Computed values

According to r2SCAN molecular dynamics, one impact of a neutral 25 eV Cl atom on clean Cu(111) (target at 0 K, bombarded at normal incidence, line of incidence 0.71 and 1.90 Å from two Cu atoms in the top surface plane, depth zero at the highest host atom, negative on the vacuum side) (remark: one trajectory, not a mean) has a kinetic energy of the projectile (at 37 fs) of 4.62 eV, a kinetic energy of the projectile (at 48.5 fs) of 6.14 eV, a kinetic energy of the projectile (at 70.6 fs) of 5.52 eV, a kinetic energy of the projectile (at 94.6 fs) of 4.60 eV, a kinetic energy of the projectile (at 107.4 fs) of 4.20 eV and a kinetic energy of the projectile (at 134.7 fs) of 3.67 eV.
According to r2SCAN molecular dynamics, one impact of a neutral 35 eV Ar atom on rearranged form of amorphous SiO2 with F (incident along the normal, aimed at a point 0.1 Å from the middle of the widest gap between the top atoms, on a line that passes 1.84 Å from F 0.5 Å below the top and 1.56 Å from O 1.2 Å below the top, slab at 0 K, depths below the host's highest atom, negative above it) (remark: the total energy wasn't well conserved; one trajectory, not a mean; a learned potential made the glass) has a kinetic energy of the projectile (at 33 fs) of 26.45 eV, a kinetic energy of the projectile (at 38.9 fs) of 23.62 eV, a kinetic energy of the projectile (at 48.6 fs) of 9.16 eV, a kinetic energy of the projectile (at 76.9 fs) of 1.32 eV, a kinetic energy of the projectile (at 207.7 fs) of 1.28 eV and a kinetic energy of the projectile (at 318.2 fs) of 1.43 eV.